Calculated properties

formula	space group	method	remark	result
tetragonal Al2 Ni1 Ru1	P4/mmm	LAK	-	electronic DOS g(E<sub>F</sub>) 0.352 states/eV per atom; Fermi velocity averaged over the Fermi surface 5.199 10⁵ m/s
tetragonal Au1 C2 In1 Mn6	P4/mmm	GGA-PBE	doubtful	electronic DOS g(E<sub>F</sub>) 0.687 states/eV per atom; spin polarisation near the Fermi level -57.08 %
cubic Ti	Im-3m	GGA-PBEsol	-	electronic DOS g(E<sub>F</sub>) 2.058 states/eV per atom; Fermi velocity averaged over the Fermi surface 3.139 10⁵ m/s
tetragonal In2 Li1 Mg2 Ni3	P-4m2	r2SCAN+rVV10	-	electronic DOS g(E<sub>F</sub>) 0.479 states/eV per atom